- K₃Mg₂CdCl₉ in P-3m1, #164: r2SCAN+rVV10 Mg–Cl nearest-neighbor distance 2.47 Å, Cd–Cl nearest-neighbor distance 2.58 Å, K–Cl nearest-neighbor distance 3.53 Å
- La₆Ga₂Ge in Immm, #71: r2SCAN d_NN(Ga–Ga) 2.56 Å, La–Ga nearest-neighbor distance 3.10 Å, La–Ge nearest-neighbor distance 3.20 Å
- Cs₃CdBr₅ in I4/mcm, #140: r2SCAN+rVV10 Cd–Br nearest-neighbor distance 2.59 Å, Cs–Br nearest-neighbor distance 3.50 Å
- ZrNiPtIn in F-43m, #216: r2SCAN Ni–In nearest-neighbor distance 2.80 Å, Zr–Ni nearest-neighbor distance 2.80 Å, Zr–Pt nearest-neighbor distance 2.80 Å
- La₃PuO₄Cl₄ in Pmm2, #25: r2SCAN Pu–O nearest-neighbor distance 2.32 Å, La–O nearest-neighbor distance 2.38 Å, La–Cl nearest-neighbor distance 3.15 Å, Pu–Cl nearest-neighbor distance 3.18 Å
- AgAs₃O₈ in C2/m, #12: r2SCAN As–O nearest-neighbor distance 1.62 Å, Ag–O nearest-neighbor distance 2.26 Å
- Y₂V₂Fe₁₅ in R-3m, #166: r2SCAN d_NN(Fe–Fe) 2.46 Å, d_NN(V–V) 2.49 Å, Y–Fe nearest-neighbor distance 3.01 Å
- ScPd6Cu5 in Cmmm: r2SCAN Pd–Cu nearest-neighbor distance 2.56 Å, Sc–Pd nearest-neighbor distance 2.65 Å
- V2MoCr8 in C2/m: r2SCAN d_NN(Cr–Cr) 2.55 Å, Mo–Cr nearest-neighbor distance 2.57 Å, V–Cr nearest-neighbor distance 2.57 Å
- La₂FePdN in P4/mmm, #123: r2SCAN Fe–N nearest-neighbor distance 1.83 Å, La–N nearest-neighbor distance 2.63 Å, La–Pd nearest-neighbor distance 3.21 Å
- Ag₃NpI₈ in R-3m, #166: r2SCAN+rVV10 Ag–I nearest-neighbor distance 2.87 Å, Np–I nearest-neighbor distance 3.01 Å
- HfSb₂ in P4/nmm, #129: r2SCAN d_NN(Sb–Sb) 2.91 Å, Hf–Sb nearest-neighbor distance 3.00 Å